Calculated properties

orthorhombic HfTcB2 in Pnma
functional: r2SCAN
spread of the superconducting gap over the Fermi surface in r2SCAN: 36 %
coherence length without defects: 260.9 nm
London penetration depth without defects in r2SCAN: 99 nm
product of λ and the phonons' mean square energy in r2SCAN: 787 meV²
logarithmic mean energy of the phonons that couple in r2SCAN: 29.2 meV

orthorhombic SmPtGe in Pnma
functional: r2SCAN
spread of the superconducting gap over the Fermi surface in r2SCAN: 47 %
coherence length without defects in r2SCAN: 239 nm
London penetration depth without defects in r2SCAN: 66 nm
product of λ and the phonons' mean square energy in r2SCAN: 87 meV²
logarithmic mean energy of the phonons that couple: 10.4 meV

Sc2MgO in R-3m
functional: r2SCAN
spread of the superconducting gap over the Fermi surface in r2SCAN: 91 %
coherence length without defects in r2SCAN: 499 nm
London penetration depth without defects in r2SCAN: 76 nm
product of λ and the phonons' mean square energy in r2SCAN: 393 meV²
logarithmic mean energy of the phonons that couple: 24.3 meV

rhombohedral Y2Ir3Si in R-3m
functional: r2SCAN
spread of the superconducting gap over the Fermi surface in r2SCAN: 44 %
coherence length without defects in r2SCAN: 158 nm
London penetration depth without defects in r2SCAN: 56 nm
product of λ and the phonons' mean square energy in r2SCAN: 183 meV²
logarithmic mean energy of the phonons that couple in r2SCAN: 13.7 meV

Er3Tl4 in R-3
functional: r2SCAN
spread of the superconducting gap over the Fermi surface in r2SCAN: 21 %
coherence length without defects in r2SCAN: 93 nm
London penetration depth without defects in r2SCAN: 85 nm
product of λ and the phonons' mean square energy in r2SCAN: 49 meV²
logarithmic mean energy of the phonons that couple in r2SCAN: 5.5 meV

cubic ScMo2 in Fd-3m
functional: r2SCAN
spread of the superconducting gap over the Fermi surface in r2SCAN: 54 %
coherence length without defects in r2SCAN: 152 nm
London penetration depth without defects in r2SCAN: 44 nm
product of λ and the phonons' mean square energy in r2SCAN: 202 meV²
logarithmic mean energy of the phonons that couple in r2SCAN: 15.5 meV

monoclinic Sc6O5 in C2/m
functional: r2SCAN
spread of the superconducting gap over the Fermi surface in r2SCAN: 29 %
coherence length without defects in r2SCAN: 27 nm
London penetration depth without defects in r2SCAN: 83 nm
product of λ and the phonons' mean square energy in r2SCAN: 740 meV²
logarithmic mean energy of the phonons that couple: 26.5 meV

monoclinic Zr5O2N in C2/c
functional: r2SCAN
spread of the superconducting gap over the Fermi surface in r2SCAN: 30 %
coherence length without defects in r2SCAN: 161 nm
London penetration depth without defects in r2SCAN: 124 nm
product of λ and the phonons' mean square energy in r2SCAN: 451 meV²
logarithmic mean energy of the phonons that couple: 25.0 meV

monoclinic Zr6ON5 in C2/m
functional: r2SCAN
spread of the superconducting gap over the Fermi surface in r2SCAN: 39 %
coherence length without defects in r2SCAN: 23 nm
London penetration depth without defects in r2SCAN: 45 nm
product of λ and the phonons' mean square energy in r2SCAN: 1269 meV²
logarithmic mean energy of the phonons that couple in r2SCAN: 26.8 meV
depairing current density without defects: 219 MA/cm²

hexagonal TbNi2Ir3 in P6/mmm
functional: r2SCAN
spread of the superconducting gap over the Fermi surface in r2SCAN: 91 %
coherence length without defects in r2SCAN: 257 nm
London penetration depth without defects in r2SCAN: 49 nm
product of λ and the phonons' mean square energy in r2SCAN: 136 meV²
logarithmic mean energy of the phonons that couple in r2SCAN: 12.2 meV

hexagonal LaNbSi3 in P6_3/mmc
functional: r2SCAN
spread of the superconducting gap over the Fermi surface in r2SCAN: 33 %
coherence length without defects in r2SCAN: 47 nm
London penetration depth without defects in r2SCAN: 84 nm
product of λ and the phonons' mean square energy in r2SCAN: 591 meV²
logarithmic mean energy of the phonons that couple: 23.7 meV

InZr3N2 in P63/mmc
functional: r2SCAN
spread of the superconducting gap over the Fermi surface in r2SCAN: 63 %
coherence length without defects in r2SCAN: 36 nm
London penetration depth without defects in r2SCAN: 96 nm
product of λ and the phonons' mean square energy in r2SCAN: 730 meV²
logarithmic mean energy of the phonons that couple in r2SCAN: 24.2 meV
depairing current density without defects: 30 MA/cm²

orthorhombic TbOsB2 in Pnma
functional: r2SCAN
spread of the superconducting gap over the Fermi surface in r2SCAN: 48 %
coherence length without defects: 51.9 nm
London penetration depth without defects in r2SCAN: 132 nm
product of λ and the phonons' mean square energy in r2SCAN: 869 meV²
logarithmic mean energy of the phonons that couple in r2SCAN: 23.2 meV

orthorhombic Pr2Pt4Al3 in Cmce
functional: r2SCAN
spread of the superconducting gap over the Fermi surface in r2SCAN: 43 %
coherence length without defects in r2SCAN: 211 nm
London penetration depth without defects in r2SCAN: 87 nm
product of λ and the phonons' mean square energy in r2SCAN: 125 meV²
logarithmic mean energy of the phonons that couple in r2SCAN: 10.0 meV

hexagonal AcGe3 in P6_3/mmc
functional: r2SCAN
spread of the superconducting gap over the Fermi surface in r2SCAN: 30 %
coherence length without defects in r2SCAN: 150 nm
London penetration depth without defects: 45 nm
product of λ and the phonons' mean square energy in r2SCAN: 135 meV²
logarithmic mean energy of the phonons that couple in r2SCAN: 11.1 meV

Hf5TaC4 in C2/m
functional: r2SCAN
spread of the superconducting gap over the Fermi surface in r2SCAN: 59 %
coherence length without defects in r2SCAN: 122 nm
London penetration depth without defects in r2SCAN: 86 nm
product of λ and the phonons' mean square energy in r2SCAN: 567 meV²
logarithmic mean energy of the phonons that couple in r2SCAN: 14.1 meV